monoclinic (P21/c) HfO2 with Sc on 6.25% of the cation sites and compensating vacancies on 1.56% of the O sites (clamped to the polar phase's (001) plane at -1% biaxial strain, in its own lowest orientation, one quasi-random Hf30Sc2O63 cell) was studied in r²SCAN (remark: not checked against measurements), where its mean static permittivity (at fixed strain) equals 17.0, its static permittivity normal to the film (at fixed strain, with its long axis along the film's normal and its twofold axis in the film's plane) equals 14.8, its mean optical permittivity equals 4.54, its lowest principal static permittivity (at fixed strain) equals 14.4, its middle principal static permittivity (at fixed strain) equals 18.1 and its highest principal static permittivity (at fixed strain) equals 18.5.
Sc/Ta co-doped tetragonal ZrO₂ (P42/nmc) with 12.5% Sc and 12.5% Ta on the cation sites (stress-free, one quasi-random Zr24Sc4Ta4O64 cell) was studied in DFT-LDA (remark: the same calculation in r2SCAN+rVV10 missed its lab check), where its mean static permittivity (at fixed strain) equals 47.3, its lowest principal static permittivity (at fixed strain) equals 22.4, its middle principal static permittivity (at fixed strain) equals 49.7 and its highest principal static permittivity (at fixed strain) equals 69.9.
Within GGA-PBEsol, P21/c HfO₂ with 6.25% of the cations replaced by Gd, charge-balanced by O vacancies at 1.56% site concentration (clamped to the polar phase's (111) plane at +1% biaxial strain, in its own lowest orientation, one quasi-random Hf30Gd2O63 cell) (remark: not checked against measurements; the monoclinic phase is strongly distorted) is found to have a mean static permittivity (at fixed strain) of 27.7, a static permittivity normal to the film (at fixed strain, with its long axis at about 55° to the film's normal, its twofold axis at about 55° to the film's normal and the normal within its acute angle) of 23.1, a mean optical permittivity of 4.87, a lowest principal static permittivity (at fixed strain) of 17.8, a middle principal static permittivity (at fixed strain) of 24.4 and a highest principal static permittivity (at fixed strain) of 41.0.
RP Sr₄Ti₃O₁₀ ((001) film at +1% biaxial strain, space group Fmm2, the ideal Ruddlesden-Popper cell's axes a ≤ b, single domain at 0 K and fixed strain) was studied in r²SCAN+rVV10 with PBEsol's Born charges and ε∞ (remark: this method missed its lab check; functionals disagree on whether it's polar; the cell is polar, so this may be a frozen ferroelectric's response), where its mean static permittivity equals 242, its static permittivity normal to the film equals 33.6, its static permittivity along a equals 346, its static permittivity along b equals 346 and its static permittivity along c equals 33.6.
Within r²SCAN, monoclinic (P21/c) Hf0.25Zr0.75O2 with Gd on 12.5% of the cation sites and compensating vacancies on 3.12% of the O sites (stress-free, one quasi-random Zr21Hf7Gd4O62 cell) is found to have a mean static permittivity (at fixed strain) of 19.5, a lowest principal static permittivity (at fixed strain) of 16.7, a middle principal static permittivity (at fixed strain) of 20.0 and a highest principal static permittivity (at fixed strain) of 21.6.
monoclinic (P21/c) ZrO2 with Ge on 9.38% of the cation sites (stress-free, one quasi-random Zr29Ge3O64 cell) was studied in DFT-LDA, where its mean static permittivity (at fixed strain) equals 19.2, its lowest principal static permittivity (at fixed strain) equals 16.4, its middle principal static permittivity (at fixed strain) equals 19.7 and its highest principal static permittivity (at fixed strain) equals 21.7.
Within r²SCAN, monoclinic (P21/c) HfO2 with N on 1.56% of the anion sites and F on 1.56% of the anion sites (stress-free, Hf32O62NF cell) is found to have a mean static permittivity (at fixed strain) of 17.5, a lowest principal static permittivity (at fixed strain) of 14.6, a middle principal static permittivity (at fixed strain) of 18.2 and a highest principal static permittivity (at fixed strain) of 19.6.
Within r²SCAN, monoclinic (P21/c) ZrO2 with Sr on 6.25% of the cation sites and compensating vacancies on 3.12% of the O sites (clamped to the polar phase's (001) plane at +2% biaxial strain, in its own lowest orientation, one quasi-random Zr30Sr2O62 cell) (remark: not checked against measurements) is found to have a mean static permittivity (at fixed strain) of 21.0, a static permittivity normal to the film (at fixed strain, with its long axis in the film's plane and its twofold axis in the film's plane) of 23.7, a mean optical permittivity of 4.71, a lowest principal static permittivity (at fixed strain) of 18.2, a middle principal static permittivity (at fixed strain) of 21.1 and a highest principal static permittivity (at fixed strain) of 23.7.
Within r²SCAN+rVV10, polar orthorhombic (Pca21) ZrO2 with N on 3.12% of the anion sites and compensating vacancies on 1.56% of the O sites ((001) film at +2% biaxial strain, Zr32O61N2 cell) (remark: not checked against measurements) is found to have a mean static permittivity (at fixed strain) of 27.3, a static permittivity normal to the film (at fixed strain) of 29.0, a mean optical permittivity of 5.13, a static permittivity along the long axis a (at fixed strain) of 22.8, a static permittivity along b (at fixed strain) of 30.0 and a static permittivity along the polar axis c (at fixed strain) of 29.0.
ZrO₂ with the monoclinic P21/c crystal structure (clamped to the polar phase's (011) plane at -2% biaxial strain, in its own lowest orientation) was studied in DFT-LDA (remark: not checked against measurements), where its mean static permittivity (at fixed strain) equals 21.1, its static permittivity normal to the film (at fixed strain, with its long axis at about 45° to the film's normal, its twofold axis in the film's plane and the normal within its acute angle) equals 19.5, its mean optical permittivity equals 5.27, its lowest principal static permittivity (at fixed strain) equals 16.8, its middle principal static permittivity (at fixed strain) equals 21.5 and its highest principal static permittivity (at fixed strain) equals 25.0.
monoclinic (P21/c) ZrO2 with Al on 12.5% of the cation sites and compensating vacancies on 3.12% of the O sites, with the dopants filling adjacent cation planes in turn, normal to the polar phase's a axis (stress-free, Zr28Al4O62 cell) was studied in DFT-LDA, where its mean static permittivity (at fixed strain) equals 19.1, its lowest principal static permittivity (at fixed strain) equals 15.7, its middle principal static permittivity (at fixed strain) equals 20.2 and its highest principal static permittivity (at fixed strain) equals 21.5.
(Gd, Ta) co-doped monoclinic Hf₀.₅Zr₀.₅O₂ (P21/c) with 6.25% Gd and 6.25% Ta on the cation sites (stress-free, one quasi-random Hf14Zr14Gd2Ta2O64 cell) was studied in DFT-LDA, where its mean static permittivity (at fixed strain) equals 19.0, its lowest principal static permittivity (at fixed strain) equals 15.4, its middle principal static permittivity (at fixed strain) equals 19.9 and its highest principal static permittivity (at fixed strain) equals 21.8.
Within r²SCAN+rVV10 with PBEsol's Born charges and ε∞, TiO₂ in the rutile structure with Ti partially replaced by Ba and Ta (1 and 2, respectively, in 8 formula units) (lowest arrangement found, stress-free, space group Cm, the ideal rutile cell's axes a ≤ b, single domain at 0 K and fixed strain) (remark: this method missed its lab check; the rutile cell is probably only metastable; the rutile cell is partly reconstructed; undoped rutile TiO2 comes out much too soft) is found to have a mean static permittivity of 24.7, a static permittivity along a of 22.2, a static permittivity along b of 22.2 and a static permittivity along c of 29.7.
Within r²SCAN+rVV10, P21/c Hf₀.₅Zr₀.₅O₂ with 6.25% of the cations replaced by Ga, charge-balanced by O vacancies at 1.56% site concentration (clamped to the polar phase's (001) plane at +1% biaxial strain, in its own lowest orientation, one quasi-random Hf15Zr15Ga2O63 cell) (remark: not checked against measurements) is found to have a mean static permittivity (at fixed strain) of 18.3, a static permittivity normal to the film (at fixed strain, with its long axis in the film's plane and its twofold axis in the film's plane) of 20.8, a mean optical permittivity of 4.65, a lowest principal static permittivity (at fixed strain) of 15.3, a middle principal static permittivity (at fixed strain) of 18.6 and a highest principal static permittivity (at fixed strain) of 20.9.
polar Pca2₁ ZrO₂ containing Ba on 3.12% of cation sites together with compensating O-site vacancies on 1.56% of O sites ((111) film at 0% biaxial strain, one quasi-random Zr31BaO63 cell) was studied in r²SCAN (remark: not checked against measurements), where its mean static permittivity (at fixed strain) equals 26.1, its static permittivity normal to the film (at fixed strain) equals 26.4, its mean optical permittivity equals 5.00, its static permittivity along the long axis a (at fixed strain) equals 22.5, its static permittivity along b (at fixed strain) equals 27.5 and its static permittivity along the polar axis c (at fixed strain) equals 28.5.
Within GGA-PBEsol, tetragonal (P42/nmc) ZrO₂:Mg with Mg at a cation-site fraction of 6.25% and compensating V_O at an O-site fraction of 3.12% (clamped to the polar phase's (111) plane at -2% biaxial strain, in its own lowest orientation, one quasi-random Zr30Mg2O62 cell) (remark: the same calculation in r2SCAN+rVV10 missed its lab check) is found to have a mean static permittivity (at fixed strain) of 37.2, a static permittivity normal to the film (at fixed strain, with its fourfold axis at about 55° to the film's normal) of 39.8, a lowest principal static permittivity (at fixed strain) of 21.6, a middle principal static permittivity (at fixed strain) of 41.7 and a highest principal static permittivity (at fixed strain) of 48.2.